Calculated properties

perovskite EuScO₃ / r2SCAN shifted to the HSE06 gap / refractive index along the a axis at 589 nm: 2.13 / refractive index along the b axis at 589 nm: 2.20 / nc(589 nm): 2.17
monoclinic BiPSe₄ (space group C2/c) / r2SCAN+rVV10 shifted to the HSE06 gap / refractive index at 589 nm at 3° to the c axis: 3.11 / refractive index along the b axis at 589 nm: 3.33 / refractive index at 589 nm nearly normal to the bc plane: 3.88
rhombohedral Ca₂SbAt (space group R3̄m) / r2SCAN+rVV10 shifted to the HSE06 gap / index of refraction at 589 nm for light polarized perpendicular to the c-axis: 3.37 / nc(589 nm): 3.07
triclinic C₂₄H₁₆Cl₄Cu₂FeN₈ (space group P1̄) / r2SCAN+rVV10 shifted to the HSE06 gap / refractive index at 589 nm in a direction 23° from the a axis: 1.76 / 589 nm refractive index along an indicatrix axis inclined at 25° to b: 2.02 / refractive index at 589 nm at 30° to the c axis: 2.10
trigonal RbNa₂RhH₆ (space group P3̄m1) / r2SCAN shifted to the HSE06 gap / index of refraction at 589 nm for light polarized perpendicular to the c-axis: 1.74 / nc(589 nm): 1.76
orthorhombic Na₂BiAcF₈ (space group Pmmm) / r2SCAN shifted to the HSE06 gap / refractive index along the a axis at 589 nm: 1.59 / refractive index along the b axis at 589 nm: 1.57 / nc(589 nm): 1.59
monoclinic Ag₂Al₂SeS₃ (space group C2) / r2SCAN shifted to the HSE06 gap / refractive index at 589 nm in a direction 16° from the a axis: 2.37 / refractive index along the b axis at 589 nm: 2.43 / refractive index at 589 nm at 12° to the c axis: 2.45
monoclinic Y₂CoF₈ (space group C2/m) / r2SCAN+U shifted to the HSE06 gap / refractive index n for 589 nm light polarised almost normal to the a–b plane: 1.51 / refractive index along the b axis at 589 nm: 1.53 / refractive index at 589 nm in a direction 3° from the a axis: 1.56
C12H10Na2O6P2 (space group C2/c) / r2SCAN+rVV10 shifted to the HSE06 gap / refractive index along the b axis at 589 nm: 1.65 / refractive index at 589 nm at 26° to the c axis: 1.79 / refractive index at 589 nm in a direction 36° from the a axis: 2.11
triclinic BaAg₂SnTe₃Se (space group P1) / r2SCAN+rVV10 shifted to the HSE06 gap / refractive index at 589 nm at 35° to the c axis: 3.13 / refractive index at 589 nm at 55° to the c axis: 3.34 / 589 nm refractive index along an indicatrix axis inclined at 38° to b: 3.81
monoclinic iridium diphosphide (space group P2₁/c) / r2SCAN shifted to the HSE06 gap / refractive index at 589 nm in a direction 34° from the a axis: 4.15 / refractive index at 589 nm at 55° to the c axis: 4.50 / refractive index along the b axis at 589 nm: 4.64
triclinic C₁₉H₁₃N₃ (space group P1̄) / r2SCAN+rVV10 shifted to the HSE06 gap / 589 nm refractive index along an indicatrix axis inclined at 40° to b: 1.68 / refractive index at 589 nm in a direction 48° from the a axis: 1.81 / refractive index at 589 nm in a direction 44° from the a axis: 2.58
TlSr2TaO6 (space group P21/c) / r2SCAN shifted to the HSE06 gap / refractive index at 589 nm at 48° to the c axis: 2.14 / refractive index at 589 nm in a direction 13° from the a axis: 2.15 / refractive index along the b axis at 589 nm: 2.15
trigonal GaCmTeO₆ (space group P3̄1c) / r2SCAN shifted to the HSE06 gap / index of refraction at 589 nm for light polarized perpendicular to the c-axis: 1.93 / nc(589 nm): 1.92
Rb2CoPd2S4 (space group Fmmm) / r2SCAN+rVV10 shifted to the HSE06 gap / refractive index along the a axis at 589 nm: 3.07 / refractive index along the b axis at 589 nm: 2.93 / nc(589 nm): 2.73
Rb2LiAl3H12 (space group R-3m) / r2SCAN shifted to the HSE06 gap / index of refraction at 589 nm for light polarized perpendicular to the c-axis: 1.89 / nc(589 nm): 1.84